PBEsol gives a neutral missing antimony atom (VSb) (site 1 of 2) in CdS₆Sb₂Ti (R3) (30-atom supercell) a calculated largest gap near EF of 0.252 eV and a calculated gap between the highest occupied and lowest unoccupied levels of 0.000 eV.